DFT results

Calculations on cleavage of hydrogen from surface-bound Ti(CH₃)Cl₃, with Ti(CH₂)Cl₃ and H both staying adsorbed, on Al₃Ti(110) terminated by aluminum with rev-vdW-DF2 yield a length of the breaking C-H bond in the transition state of 1.75 angstrom, a transition-state imaginary-mode wavenumber with immobile slab atoms, sign dropped of 1034 1/cm, a Bader charge on the adsorbate in the transition state (net) of -2.40 e and a ZPE difference between transition state and initial state of -0.17 eV.
With rev-vdW-DF2, we obtain for the splitting of surface-bound (CH₃)₂NNH₂ into surface-bound CH₃N(CH₂)NH₂ and one hydrogen adatom on iridium (111) precovered with methylcyclopentadienyl at an areal density of 1.9 nm⁻² (supercell area of 1.61 nm²) a length of the breaking C-H bond in the transition state of 1.53 angstrom, a transition-state imaginary-mode wavenumber with immobile slab atoms, sign dropped of 820 1/cm, a Bader charge on the adsorbate in the transition state (net) of 0.21 e and a ZPE difference between transition state and initial state of -0.13 eV.
With rev-vdW-DF2, we obtain for cleavage of hydrogen from surface-bound CH₃CH₂CHC, with CH₃CHCHC and H both staying adsorbed, on Ni₂Al₃(101̄1) terminated by aluminum a length of the breaking C-H bond in the transition state of 1.54 angstrom, a transition-state imaginary-mode wavenumber with immobile slab atoms, sign dropped of 1030 1/cm, a Bader charge on the adsorbate in the transition state (net) of -2.79 e and a ZPE difference between transition state and initial state of -0.17 eV.
Calculations on the elementary step Hf(CH₃)* → Hf(CH₂)* + H* at the Hf/N-terminated (100) surface of HfN with rev-vdW-DF2 (remark: the barrier may be too low, as DFT didn't follow the whole path) yield a length of the breaking C-H bond in the transition state of 1.46 angstrom, a transition-state imaginary-mode wavenumber with immobile slab atoms, sign dropped of 1130 1/cm, a Bader charge on the adsorbate in the transition state (net) of -0.18 e and a ZPE difference between transition state and initial state of -0.13 eV.
Calculations on the reaction Ru(cymene)(chd)* → Ru(cyclo[C(CH(CH3)2)CHCHC(CH2)CHCH])(chd)* + H* on Ru(0001) precovered with 5.0 O per nm² (1.59 nm² cell, chd: 1,3-cyclohexadiene, cymene: p-cymene) with rev-vdW-DF2 yield a length of the breaking C-H bond in the transition state of 1.44 angstrom, a transition-state imaginary-mode wavenumber with immobile slab atoms, sign dropped of 853 1/cm, a Bader charge on the adsorbate in the transition state (net) of 0.06 e and a ZPE difference between transition state and initial state of -0.19 eV.
With rev-vdW-DF2, we obtain for cleavage of hydrogen from surface-bound CH₃N(CH₃)CH₂CHNCH₂, with CH₃N(CH₃)CH₂CHNCH and H both staying adsorbed, on NiAl(100) terminated by aluminum a length of the breaking C-H bond in the transition state of 1.65 angstrom, a transition-state imaginary-mode wavenumber with immobile slab atoms, sign dropped of 699 1/cm, a Bader charge on the adsorbate in the transition state (net) of -2.40 e and a ZPE difference between transition state and initial state of -0.13 eV.
Calculations on the cleavage of CH₃N* into CH₂N* and H* on Al/Cu-terminated η2-CuAl(001) (setting with b shortest and a longest) with rev-vdW-DF2 yield a length of the breaking C-H bond in the transition state of 1.73 angstrom, a transition-state imaginary-mode wavenumber with immobile slab atoms, sign dropped of 457 1/cm, a Bader charge on the adsorbate in the transition state (net) of -1.62 e and a ZPE difference between transition state and initial state of -0.13 eV.
With rev-vdW-DF2, we obtain for the reaction CH3CH(CH3)OH* → CH3C(CH3)OH* + H* on Pt(111) (remark: further bonds break past the saddle) a length of the breaking C-H bond in the transition state of 1.92 angstrom, a transition-state imaginary-mode wavenumber with immobile slab atoms, sign dropped of 189 1/cm, a Bader charge on the adsorbate in the transition state (net) of 0.50 e and a ZPE difference between transition state and initial state of -0.21 eV.
Calculations on the reaction Ni(iPr-dad)2* → Ni(CH3CH(CH3)NCHCHNC(CH3)CH3)(iPr-dad)* + H* on Ni/Si-terminated NiSi(111) precovered with 3.9 CH3 per nm² (1.54 nm² cell, iPr-dad: 1,4-diisopropyl-1,4-diazabutadiene) with rev-vdW-DF2 yield a length of the breaking C-H bond in the transition state of 1.54 angstrom, a transition-state imaginary-mode wavenumber with immobile slab atoms, sign dropped of 647 1/cm, a Bader charge on the adsorbate in the transition state (net) of -0.58 e and a ZPE difference between transition state and initial state of -0.17 eV.
With rev-vdW-DF2, we obtain for the reaction Co(acac)3* → Co(CH3C(O)CHC(CH2)O)(acac)2* + H* on Co/Si-terminated CoSi(100) precovered with 20.5 Co per nm² (1.56 nm² cell, acac: acetylacetonate) a length of the breaking C-H bond in the transition state of 1.48 angstrom, a transition-state imaginary-mode wavenumber with immobile slab atoms, sign dropped of 792 1/cm, a Bader charge on the adsorbate in the transition state (net) of -1.42 e and a ZPE difference between transition state and initial state of -0.10 eV.
With rev-vdW-DF2, we obtain for the transfer of one hydrogen atom from HCOOH* to the surface, leaving COOH*, on Rh(111) initially covered with 1.9 EtCp groups/nm² (supercell area of 1.57 nm²) a length of the breaking C-H bond in the transition state of 1.19 angstrom, a transition-state imaginary-mode wavenumber with immobile slab atoms, sign dropped of 196 1/cm, a Bader charge on the adsorbate in the transition state (net) of -0.35 e and a ZPE difference between transition state and initial state of -0.05 eV.
Calculations on the elementary step CH₃C(C)CH₂* → CH₃C(C)CH* + H* at the Al/Ru-terminated (110) surface of RuAl with rev-vdW-DF2 yield a length of the breaking C-H bond in the transition state of 1.56 angstrom, a transition-state imaginary-mode wavenumber with immobile slab atoms, sign dropped of 826 1/cm, a Bader charge on the adsorbate in the transition state (net) of -1.41 e and a ZPE difference between transition state and initial state of -0.15 eV.